Simulation summary

Crystal & System & Theory & Remark & Shortest edge of the pseudocubic cell [Å] & Middle edge of the pseudocubic cell [Å] & Longest edge of the pseudocubic cell [Å] \\
\hline
Ge-doped antipolar orthorhombic Pbca Hf$_{0.75}$Zr$_{0.25}$O$_{2}$ with 6.25% of the cation sites occupied by Ge & stress-free, one quasi-random Hf23Zr7Ge2O64 cell & DFT (LDA) & not checked against measurements & 4.952 & 4.995 & 5.155 \\
Ce-doped polar orthorhombic ZrO$_{2}$ (Pca2₁) with Ce on 12.5% of cation sites & clamped to the polar phase's (111) plane at -2% biaxial strain, in its own lowest orientation, one quasi-random Zr28Ce4O64 cell & DFT-r2SCAN & not checked against measurements & 5.103 & 5.130 & 5.272 \\
antipolar orthorhombic Pbca HfO$_{2}$ with a holmium cation fraction of 12.5% and a compensating oxygen-vacancy concentration of 3.12% of O sites & stress-free, one quasi-random Hf28Ho4O62 cell & DFT-PBEsol & not checked against measurements & 5.039 & 5.105 & 5.240 \\
antipolar orthorhombic Pbca Hf$_{0.5}$Zr$_{0.5}$O$_{2}$ with a magnesium cation fraction of 3.12% and a compensating oxygen-vacancy concentration of 1.56% of O sites & clamped to the polar phase's (001) plane at +1% biaxial strain, in its own lowest orientation, one quasi-random Zr16Hf15MgO63 cell & DFT-PBEsol & not checked against measurements & 4.975 & 5.083 & 5.286 \\
Ce-doped antipolar orthorhombic Pbca HfO$_{2}$ with 12.5% of the cation sites occupied by Ce & clamped to the polar phase's (111) plane at -2% biaxial strain, in its own lowest orientation, one quasi-random Hf28Ce4O64 cell & DFT-PBEsol & not checked against measurements & 5.025 & 5.076 & 5.214 \\
antipolar orthorhombic Pbca Hf$_{0.5}$Zr$_{0.5}$O$_{2}$ with a gallium cation fraction of 12.5% and a compensating oxygen-vacancy concentration of 3.12% of O sites & clamped to the polar phase's (111) plane at -2% biaxial strain, in its own lowest orientation, one quasi-random Hf14Zr14Ga4O62 cell & DFT-PBEsol & not checked against measurements & 4.970 & 5.015 & 5.183 \\
monoclinic P21/c HfO$_{2}$ co-doped with Sc (6.25%) and P (6.25%) on the cation sublattice & stress-free, one quasi-random Hf28Sc2P2O64 cell & DFT-HSE06 & not checked against measurements & 5.140 & 5.164 & 5.351 \\
Ti-doped antipolar orthorhombic Pbca Hf$_{0.75}$Zr$_{0.25}$O$_{2}$ with 3.12% of the cation sites occupied by Ti & stress-free, one quasi-random Hf23Zr8TiO64 cell & DFT-PBEsol & not checked against measurements & 4.989 & 5.045 & 5.218 \\
tetragonal P42/nmc HfO$_{2}$ with C occupying 1.56% of anion sites and compensating V_O on 1.56% of O sites & stress-free, Hf32CO62 cell & DFT (LDA) & not checked against measurements; the tetragonal cell is distorted, and is tetragonal only on average & 5.019 & 5.047 & 5.096 \\
antipolar Pbca phase of Hf$_{0.5}$Zr$_{0.5}$O$_{2}$ with Al and P substituted on 3.12% and 3.12% of the cation sites, respectively & stress-free, one quasi-random Hf15Zr15AlPO64 cell & DFT-PBEsol & not checked against measurements & 5.004 & 5.062 & 5.227 \\
antipolar orthorhombic Pbca HfO$_{2}$ with a gadolinium cation fraction of 6.25% and a compensating oxygen-vacancy concentration of 1.56% of O sites & clamped to the polar phase's (111) plane at -1% biaxial strain, in its own lowest orientation, one quasi-random Hf30Gd2O63 cell & DFT-PBEsol & not checked against measurements & 5.020 & 5.056 & 5.207 \\
P21/c polymorph of HfO$_{2}$ with an overall cation-site La occupancy of 12.5%, a compensating O-site vacancy fraction of 3.12% and the dopants ordered to fill contiguous cation planes one at a time, perpendicular to the polar polymorph's c axis & stress-free, Hf28La4O62 cell & DFT (LDA) & not checked against measurements & 5.102 & 5.185 & 5.271 \\
antipolar orthorhombic Pbca Hf$_{0.5}$Zr$_{0.5}$O$_{2}$ with a strontium cation fraction of 3.12% and a compensating oxygen-vacancy concentration of 1.56% of O sites & clamped to the polar phase's (001) plane at -1% biaxial strain, in its own lowest orientation, one quasi-random Zr16Hf15SrO63 cell & DFT (LDA) & not checked against measurements & 4.953 & 5.069 & 5.155 \\
monoclinic P21/c ZrO$_{2}$ co-doped with Ba (6.25%) and Ta (12.5%) on the cation sublattice & stress-free, one quasi-random Zr26Ta4Ba2O64 cell & DFT-PBEsol & not checked against measurements & 5.174 & 5.226 & 5.311 \\
non-polar Pbcn phase of Hf$_{0.5}$Zr$_{0.5}$O$_{2}$ with 6.25% of the cations replaced by Sn & clamped to the polar phase's (001) plane at 0% biaxial strain, in its own lowest orientation, one quasi-random Hf15Zr15Sn2O64 cell & DFT (LDA) & not checked against measurements & 4.996 & 5.201 & 5.521 \\
O-deficient, Ga-doped monoclinic Hf$_{0.25}$Zr$_{0.75}$O$_{2}$ (P21/c), 12.5% of cation sites holding Ga and 3.12% of O sites empty for charge neutrality & stress-free, one quasi-random Zr21Hf7Ga4O62 cell & DFT (LDA) & not checked against measurements & 5.061 & 5.119 & 5.242 \\
antipolar orthorhombic Pbca HfO$_{2}$ with a scandium cation fraction of 6.25% and a compensating oxygen-vacancy concentration of 1.56% of O sites & clamped to the polar phase's (001) plane at 0% biaxial strain, in its own lowest orientation, one quasi-random Hf30Sc2O63 cell & DFT-PBEsol & not checked against measurements & 5.017 & 5.045 & 5.221 \\
ZrO$_{2}$, polar orthorhombic phase (Pca21) & clamped to the polar phase's (011) plane at +3% biaxial strain, in its own lowest orientation & DFT-r2SCAN & not checked against measurements & 5.088 & 5.131 & 5.445 \\
polar orthorhombic (Pca21) ZrO2 with La on 6.25% of the cation sites and compensating vacancies on 1.56% of the O sites & clamped to the polar phase's (001) plane at +1% biaxial strain, in its own lowest orientation, one quasi-random Zr30La2O63 cell & r2SCAN+rVV10 & not checked against measurements & 5.065 & 5.137 & 5.353 \\
(Sr, W)-codoped t-HfO$_{2}$ (P42/nmc) with dopants on 6.25% and 6.25% of cation sites, respectively & stress-free, one quasi-random Hf28Sr2W2O64 cell & DFT-HSE06 & not checked against measurements; the tetragonal cell is distorted, and is tetragonal only on average & 5.127 & 5.141 & 5.164 \\
Hf$_{0.5}$Zr$_{0.5}$O$_{2}$:Er (Pca2₁, 6.25% cation-site substitution, 1.56% of O sites vacant for charge balance) & clamped to the polar phase's (111) plane at -2% biaxial strain, in its own lowest orientation, one quasi-random Hf15Zr15Er2O63 cell & DFT-PBEsol & not checked against measurements & 5.026 & 5.055 & 5.202 \\
Hf$_{0.5}$Zr$_{0.5}$O$_{2}$:Ca (Pca2₁, 6.25% cation-site substitution, 3.12% of O sites vacant for charge balance) & clamped to the polar phase's (001) plane at 0% biaxial strain, in its own lowest orientation, one quasi-random Hf15Zr15Ca2O62 cell & DFT-r2SCAN & not checked against measurements & 5.056 & 5.118 & 5.272 \\
tetragonal (P42/nmc) Hf0.5Zr0.5O2 with Y on 9.38% of the cation sites and V on 9.38% of the cation sites & stress-free, one quasi-random Hf13Zr13Y3V3O64 cell & DFT-HSE06 & not checked against measurements; the tetragonal cell is distorted, and is tetragonal only on average & 5.085 & 5.116 & 5.203 \\
antipolar orthorhombic Pbca ZrO$_{2}$ with an yttrium cation fraction of 12.5% and a compensating oxygen-vacancy concentration of 3.12% of O sites & clamped to the polar phase's (001) plane at -2% biaxial strain, in its own lowest orientation, one quasi-random Zr28Y4O62 cell & DFT (LDA) & not checked against measurements & 4.955 & 5.115 & 5.245 \\
antipolar orthorhombic Pbca HfO$_{2}$ with a lanthanum cation fraction of 6.25% and a compensating oxygen-vacancy concentration of 1.56% of O sites & clamped to the polar phase's (111) plane at -3% biaxial strain, in its own lowest orientation, one quasi-random Hf30La2O63 cell & DFT-PBEsol & not checked against measurements & 4.964 & 5.031 & 5.194 \\
ZrO$_{2}$:Gd (Pca2₁, 12.5% cation-site substitution, 3.12% of O sites vacant for charge balance) & clamped to the polar phase's (111) plane at 0% biaxial strain, in its own lowest orientation, one quasi-random Zr28Gd4O62 cell & DFT-r2SCAN & not checked against measurements & 5.127 & 5.187 & 5.305 \\
La/Ta co-substituted Pca2₁ Hf$_{0.5}$Zr$_{0.5}$O$_{2}$ (La on 6.25% of cation sites, Ta on 6.25% of cation sites) & clamped to the polar phase's (001) plane at 0% biaxial strain, in its own lowest orientation, one quasi-random Hf14Zr14La2Ta2O64 cell & DFT (LDA) & not checked against measurements & 5.035 & 5.050 & 5.216 \\
monoclinic P21/c HfO$_{2}$ co-doped with Ca (6.25%) and W (6.25%) on the cation sublattice & stress-free, one quasi-random Hf28Ca2W2O64 cell & r2SCAN+rVV10 & not checked against measurements & 5.097 & 5.193 & 5.256 \\
monoclinic (P21/c) HfO2 with Tb on 6.25% of the cation sites and compensating vacancies on 1.56% of the O sites & stress-free, one quasi-random Hf30Tb2O63 cell & DFT (LDA) & not checked against measurements & 5.088 & 5.150 & 5.246 \\
orthorhombic Hf$_{0.5}$Zr$_{0.5}$O$_{2}$ (space group Pbca, antipolar) & clamped to the polar phase's (011) plane at +1% biaxial strain, in its own lowest orientation, one quasi-random Hf16Zr16O64 cell & DFT-PBEsol & not checked against measurements & 5.008 & 5.068 & 5.295 \\
antipolar orthorhombic (Pbca) ZrO2 with uncompensated vacancies on 1.56% of the O sites & clamped to the polar phase's (001) plane at -2% biaxial strain, in its own lowest orientation, Zr32O63 cell & DFT-PBEsol & not checked against measurements & 4.950 & 5.150 & 5.250 \\
polar orthorhombic (Pca21) ZrO2 with Sr on 6.25% of the cation sites and compensating vacancies on 3.12% of the O sites & clamped to the polar phase's (001) plane at 0% biaxial strain, in its own lowest orientation, one quasi-random Zr30Sr2O62 cell & DFT (LDA) & not checked against measurements & 5.022 & 5.081 & 5.233 \\